Simulation summary

## rhombohedral (R3m) InGaZnO$_4$ in which 4% of the Ga is replaced by W ([W] = 4.9×10²⁰ cm⁻³), crystal with Ga and Zn in separate layers, periodic array of neutral dopants, at the undoped r2SCAN lattice, site symmetry 3m, no spin-orbit coupling
LAK on r2SCAN geometries results
remark: not checked against measurements; another form is close in energy, and other methods may prefer it
total spin moment per impurity: 2.02 μB
local magnetic moment of W: 1.55 μB
moment carried by the atoms neighbouring tungsten: 0.16 μB

## Cl-doped 2H-WS$_2$ (P63/mmc) with 1% of S sites substituted (3.7×10²⁰ cm⁻³), bulk layered crystal, periodic array of neutral dopants, at the undoped r2SCAN+rVV10 lattice, site symmetry m, no spin-orbit coupling
LAK on r2SCAN+rVV10 geometries results
remark: not checked against measurements; another form is close in energy, and other methods may prefer it
total spin moment per impurity: 1 μB
local magnetic moment of Cl: 0.08 μB
moment carried by the atoms neighbouring chlorine: 0.79 μB

## Ce-doped InGaZnO$_4$ (R3m, 11.1% of Zn sites substituted, 1.4×10²¹ cm⁻³), crystal with Ga and Zn in separate layers, periodic array of neutral dopants, at the undoped r2SCAN lattice, no spin-orbit coupling
LAK on r2SCAN geometries results
remark: not checked against measurements
total spin moment per impurity: 0.96 μB
local magnetic moment of Ce: 0.95 μB
moment carried by the atoms neighbouring cerium: -0.03 μB

## hexagonal SiC (4H, P6₃mc) containing 7.6×10²⁰ Tl atoms/cm³ in place of 1.56% of the Si atoms, periodic array of neutral dopants, site beside 4 C (hexagonal), at the undoped r2SCAN lattice, site symmetry 3m, no spin-orbit coupling
HSE06 on r2SCAN geometries results
remark: not checked against measurements; another form is close in energy, and other methods may prefer it
total spin moment per impurity: 1 μB
local magnetic moment of Tl: 0.07 μB
moment carried by the atoms neighbouring thallium: 0.29 μB

## W-doped MgZnO$_2$ (Pmc2₁), 6.25% W_Mg, 1.3×10²¹ cm⁻³, ordered alloy, periodic array of neutral dopants, at the undoped r2SCAN lattice, site symmetry m, no spin-orbit coupling
TASK on r2SCAN geometries results
remark: not checked against measurements; another form is close in energy, and other methods may prefer it
total spin moment per impurity: 2 μB
local magnetic moment of W: 1.61 μB
moment carried by the atoms neighbouring tungsten: 0.13 μB

## ZnO (P63mc) with V on 1.39% of the Zn sites (5.9×10²⁰ cm⁻³), periodic array of neutral dopants, at the undoped r2SCAN lattice, no spin-orbit coupling
LAK on r2SCAN geometries results
remark: not checked against measurements
total spin moment per impurity: 2.03 μB
local magnetic moment of V: 1.84 μB
moment carried by the atoms neighbouring vanadium: 0.03 μB

## P-4m2 phase of InAlP$_2$ with tin substituted for 6.25% of its indium atoms (6.8×10²⁰ dopants per cm³), ordered alloy, periodic array of neutral dopants, at the undoped r2SCAN lattice, no spin-orbit coupling
HSE06 on r2SCAN geometries results
remark: not checked against measurements; unreliable, as the coarse k-mesh may polarize the carriers falsely; its carriers are neither clearly free nor bound
total spin moment per impurity: 0.99 μB
local magnetic moment of Sn: 0.16 μB
moment carried by the atoms neighbouring tin: 0.27 μB

## F-doped 2H-MoTe$_2$ (P63/mmc) with 2.08% of Te sites substituted (5.4×10²⁰ cm⁻³), bulk layered crystal, periodic array of neutral dopants, at the undoped r2SCAN+rVV10 lattice, site symmetry m, no spin-orbit coupling
TASK on r2SCAN+rVV10 geometries results
remark: not checked against measurements; another form is close in energy, and other methods may prefer it
total spin moment per impurity: 1 μB
local magnetic moment of F: 0.03 μB
moment carried by the atoms neighbouring fluorine: 1.22 μB

## InGaZnO4 (R3m) with Pb on 11.1% of the Ga sites (1.4×10²¹ cm⁻³), crystal with Ga and Zn in separate layers, periodic array of neutral dopants, at the undoped r2SCAN lattice, no spin-orbit coupling
TASK on r2SCAN geometries results
remark: not checked against measurements
total spin moment per impurity: 0.99 μB
local magnetic moment of Pb: 0.31 μB
moment carried by the atoms neighbouring lead: 0.57 μB

## β-Ga$_2$O$_3$ (space group C2/m) doped with 6.3×10²⁰ cm⁻³ V substituting for 1.67% of the Ga, periodic array of neutral dopants, site beside 6 O, at the undoped r2SCAN lattice, no spin-orbit coupling
TASK on r2SCAN geometries results
remark: not checked against measurements
total spin moment per impurity: 2 μB
local magnetic moment of V: 1.98 μB
moment carried by the atoms neighbouring vanadium: -0.16 μB

## cubic SiC (3C, F-43m) doped with 4.5×10²⁰ cm⁻³ In (0.926% of the Si sites), periodic array of neutral dopants, at the undoped r2SCAN lattice, no spin-orbit coupling
DFT-r2SCAN results
remark: not checked against measurements; its carriers are neither clearly free nor bound
total spin moment per impurity: 0.36 μB
moment carried by the atoms neighbouring indium: 0.08 μB

## Mn-doped 4H-SiC (P6₃mc, 3.0×10²¹ cm⁻³, 6.25% of C sites substituted), periodic array of neutral dopants, site beside 4 Si (hexagonal), at the undoped r2SCAN lattice, site symmetry m, no spin-orbit coupling
TASK on r2SCAN geometries results
remark: not checked against measurements; another form is close in energy, and other methods may prefer it
total spin moment per impurity: 1 μB
local magnetic moment of Mn: 1.41 μB
moment carried by the atoms neighbouring manganese: -0.19 μB